Calculated properties

orthorhombic Si2CGe (Cmm2), Ge-site As (AsGe) (site 2 of 2), 25% As-doped
functional: LDA
density of states within about 0.4 eV of the Fermi energy: 0.143 states/eV per atom